Task: estimate the r2SCAN+rVV10 result for C7H9AuN4S2 [P-1, no. 2].
Answer: formation energy 0.01 eV/atom